Simulation summary

With MACE-MPA-0 (machine-learned potential), we obtain for ScGaAl₂O₆ (R3) (remark: without LO-TO splitting) an ω_max(Γ) of 686 1/cm.